Calculated properties

According to PBEsol ΔSCF on r²SCAN geometries, a silicon-for-boron substitution in cubic BN (charge -1, atom: B with 3 N at 1.52 to 1.57 Å, 1 B at 1.80 Å and 1 Si at 2.07 Å, 2.1 Å from the defect) (remark: such values missed their lab check, which had only other elements) has a core-level B 1s binding-energy shift (relative to the perfect crystal) of -1.57 eV.
At the PBEsol ΔSCF on r²SCAN+rVV10 geometries level, a B atom (bonded to 3 F, and to O of the surface) of intact adsorbed BF3 on dried amorphous SiO$_{2}$ surface with strained, exposed Si and a free OH density of 1.4 nm⁻² (coverage 0.69 per nm²) (remark: not checked against measurements; one small patch, and a learned potential made the glass; the surface is metastable, as it has a lower form; at best metastable, as a reacted form is lower) shows a core-level B 1s binding-energy shift (relative to B bonded to 3 F in gaseous BF3) of -3.23 eV.
At the r²SCAN ΔSCF level, the complex formed by hydrogen at an interstitial site and a boron-for-silicon substitution in 4H-SiC (4H polytype, charge 0, on the Si site with 4 C at 1.89 to 1.90 Å, atom: B with 3 C at 1.65 Å, part of the defect) (remark: such values missed their lab check, which had only other elements) shows a core-level B 1s binding-energy shift (relative to B on Si's site at charge -1) of 1.07 eV, an initial-state part of the B 1s shift (relative to B on Si's site at charge -1) of 0.94 eV and a final-state (screening) part of the B 1s shift (relative to B on Si's site at charge -1) of 0.13 eV.
At the r²SCAN ΔSCF level, B on Si's site next to interstitial O in diamond cubic Si (space group Fd-3m) (charge -1, atom: B with 4 Si at 2.03 to 2.09 Å, part of the defect) (remark: such values missed their lab check, which had only other elements; one k-point can split like atoms by about 0.3 eV) shows a core-level B 1s binding-energy shift (relative to B on Si's site at charge -1) of -0.27 eV, an initial-state part of the B 1s shift (relative to B on Si's site at charge -1) of -0.32 eV and a final-state (screening) part of the B 1s shift (relative to B on Si's site at charge -1) of 0.05 eV.
According to HSE06 ΔSCF on r²SCAN+rVV10 geometries, a B atom (in BClH2N; bonded to N and Cl, and to N of the surface) of the adsorbed product of the step N-BCl2* + NH3 → N-BCl(NH2)* + HCl (earlier: BCl3 binds at N-H and loses Cl as HCl) on β-Si$_{3}$N$_{4}$(0001) (6.0 NH$_{2}$/nm², 6.0 NH/nm²) (coverage 0.67 per nm²) (remark: not checked against measurements; the product may have lower forms) has a core-level B 1s binding-energy shift (relative to B bonded to 3 Cl in gaseous BCl3) of -4.87 eV.
According to r²SCAN ΔSCF on r²SCAN+rVV10 geometries, a B atom (in B2H6; bonded to 3 H, and to Si and Ti of the surface) of reacted B2H6 (rearranged) on clean C54 TiSi$_{2}$(001) surface (coverage 0.64 per nm²) (remark: not checked against measurements; the thin slab distorts; the surface is metastable, as it has a lower form; other products may be lower) has a core-level B 1s binding-energy shift (relative to B bonded to 4 H and B in gaseous B2H6, after adding the adsorbate-free surface's work function) of -4.25 eV, an initial-state part of the B 1s shift (relative to B bonded to 4 H and B in gaseous B2H6, after adding the adsorbate-free surface's work function) of -0.65 eV and a final-state (screening) part of the B 1s shift (relative to B bonded to 4 H and B in gaseous B2H6, after adding the adsorbate-free surface's work function) of -3.60 eV.
At the RPBE ΔSCF on r²SCAN+rVV10 geometries level, a B atom (bonded to 3 Cl, and to 3 Mo of the surface) of intact adsorbed BCl3 on adsorbate-free Mo(110) (coverage 0.89 per nm²) (remark: not checked against measurements; at best metastable, as a reacted form is lower) shows a core-level B 1s binding-energy shift (relative to B bonded to 3 Cl in gaseous BCl3, after adding the adsorbate-free surface's work function) of -3.56 eV.